Formula & Space group & Case & Theory & Result \\
\hline
Pt₂SnHfSe₈ & C2/m, monoclinic & neutral point defect Va_Se (site 2 of 4), 24 atoms per supercell & r²SCAN+rVV10 & mean outward shift of the defect site's first shell of neighbours -0.183 Å; largest shift of a host atom 1.150 Å \\
CrBaP₂O₇ & P1̄, triclinic & point defect Au_Cr, 1-in-4 replacement & r²SCAN+rVV10 & net spin moment of the cell 11 μB; largest spin moment on one atom 3.345 μB \\